PET-MAD-S 1.6+D3(BJ) (machine-learned potential) run on fcc Ar in Fm-3m finished: second-order elastic constant C11 = 3.33 GPa, second-order elastic constant C12 = 3.17 GPa, second-order elastic constant C44 = 1.66 GPa [measured: C11 2.77 GPa (solid, single crystal, 80 K), C12 1.37 GPa (solid, single crystal, 80 K), C44 1.17 GPa (fcc, single crystal, 82 K, Brillouin scattering)]
SevenNet-l3i5 (machine-learned potential) run on lanthanum cobalt antimonide LaCoSb in I41md, fixed LaCoAs cell finished: second-order elastic constant C11 = 168.6 GPa, second-order elastic constant C12 = 136.3 GPa, second-order elastic constant C13 = 178.3 GPa, second-order elastic constant C33 = 229.7 GPa, second-order elastic constant C44 = -14.87 GPa